DFT results

Q: What does rSCAN give for Mg3 O4 Zn1 (Imm2) (uniaxial [100] strain of +1%)?
A: The electron effective mass is 0.33 m_e.

Q: What does DFT-r2SCAN give for BiAlO3 (R-3c)?
A: The electron effective mass is 0.44 m_e.

Q: What does DFT (LDA) give for Al2 B1 N4 Y1 (P3m1) (remark: doubtful)?
A: The electron effective mass is 0.41 m_e.

Q: What does r2SCAN+D4 give for Cd1 Mg3 Te6 Zn2 (P3m1)?
A: The electron effective mass is 0.14 m_e.

Q: What does DFT-PBE give for Al1 La2 O6 Sc1 (P4/mmm)?
A: The electron effective mass is 0.63 m_e.

Q: What does DFT-PBE give for Ba2 S3 Zn1 (Pnma) ((001) biaxial strain, ε = -0.5%)?
A: The electron effective mass is 0.57 m_e.

Q: What does DFT-PBEsol give for Cd3Be3S5Se (Cm)?
A: The electron effective mass is 0.22 m_e.

Q: What does DFT-PBE give for Br6 Ca2 Pb1 (P-3m1)?
A: The electron effective mass is 0.73 m_e.

Task: estimate the DFT (LDA) result for Ge1 N4 Si2 (Pm) ((001) biaxial strain, ε = +2.4%).
Answer: electron effective mass 0.54 m_e

Q: What does DFT-PBEsol give for Ge1 Na2 O3 (Cmc2_1) (external pressure of 5 GPa)?
A: The electron effective mass is 0.42 m_e.

Q: What does r2SCAN+rVV10 give for Ga2AlB3N6 (R3) (at 3 GPa)?
A: The electron effective mass is 0.44 m_e.

Q: What does DFT-PBE give for Hf1 O8 Si2 Sn1 (Pmmm)?
A: The electron effective mass is 0.34 m_e.

Q: What does DFT-PBE give for Bi2LuAlO6 (R3)?
A: The electron effective mass is 1.12 m_e.

Q: What does revPBE give for chalcopyrite MgSiN2 (remark: doubtful: the differences between the cells may be largely numerical noise or rounding)?
A: The electron effective mass is 0.43 m_e.

Q: What does GLLB-SC give for TiCl4 (P2/c) (on the lattice of HfCl4) (remark: doubtful)?
A: The electron effective mass is 6.69 m_e.

Q: What does DFT-PBEsol give for a two-dimensional (2D) nanosheet of Bi1 Sb3 Te6 (+0.5% in-plane biaxial strain)?
A: The electron effective mass is 0.09 m_e.

Task: estimate the PBE+rVV10L result for Lu1 Nb1 O4 (P-4m2) (remark: doubtful).
Answer: electron effective mass 0.62 m_e

In experiments on unstrained TiO2 (anatase, I41/amd), the electron mass is 1 m_e (single crystal).
Task: estimate the AM05 result for TiO2(B) (C2/m) (+2.4% uniaxial strain along [001]).
Answer: electron effective mass 1.77 m_e

Task: estimate the GLLB-SC result for Ge8 S1 Se7 (Cm) (uniaxial [010] strain of -2.25%).
Answer: electron effective mass 0.26 m_e

Q: What does DFT-PBEsol give for P2 Pb2 S7 (C2) (uniaxial [001] strain of -1%) (remark: doubtful)?
A: The electron effective mass is 1.00 m_e.

Q: What does DFT-r2SCAN give for HfSiN2O (P21) (remark: doubtful)?
A: The electron effective mass is 3.21 m_e.

Task: estimate the DFT-PBEsol result for As2 Ga3 P1 (P3m1).
Answer: electron effective mass 0.06 m_e

Task: estimate the PBE+D3(BJ) result for Ge3 N8 Si2 Sn1 (Pm) ((001) biaxial strain, ε = +1.5%).
Answer: electron effective mass 0.29 m_e

Task: estimate the rVV10 result for a two-dimensional (2D) nanosheet of Ge1 Se1 (remark: doubtful).
Answer: electron effective mass 0.19 m_e

Q: What does DFT-PBEsol give for Nb1 O8 Sc1 Si2 (I-4m2) (ε_biax = -3.6% in the (110) plane, all other strains zero)?
A: The electron effective mass is 1.56 m_e.

Q: What does DFT-PBE give for Al1 La2 Lu1 O6 (Pm) ((001) biaxial strain, ε = -0.8%)?
A: The electron effective mass is 0.53 m_e.

Task: estimate the PBE+D3(BJ) result for Ca2SrSnF8 (P4mm).
Answer: electron effective mass 1.29 m_e

Task: estimate the DFT-PBE result for In1 N2 Sc1 (P3m1).
Answer: electron effective mass 0.22 m_e

Q: What does TPSS give for Cd1 O6 Si2 Sn1 (C2/c) ((001) biaxial strain, ε = -2.4%) (remark: doubtful)?
A: The electron effective mass is 2.09 m_e.

Q: What does PBE+D3(BJ) give for Cd1 Cs1 F2 I1 (Pmmm) ((001) biaxial strain, ε = +0.5%)?
A: The electron effective mass is 0.35 m_e.

Q: What does r2SCAN+rVV10 give for Ba2 O6 Ti1 Zr1 (P4/mmm) (uniaxial [001] strain of +1%)?
A: The electron effective mass is 0.73 m_e.

Q: What does DFT-PBE give for Al1 Ga1 In2 O6 (Cm)?
A: The electron effective mass is 0.22 m_e.